Simulation summary

| compound | system | theory | remark | shortest bond length F-Hf (to the surface) [Å] | longest bond length F-Hf (to the surface) [Å] | height above the adsorbate-free surface's top heavy atom [Å] |
|---|---|---|---|---|---|---|
| hydroxylated monoclinic HfO2 (-111) facet with 2.3 terminal OH and 2.3 μ-OH groups per nm² | F atom (bonded to 2 Hf of the surface) of reacted ClF3 (split into ClF2 (on Hf) and F (on Hf)), surface coverage 0.76 nm⁻² | r2SCAN+rVV10 | other products may be lower | 2.09 | 2.27 | -0.4 |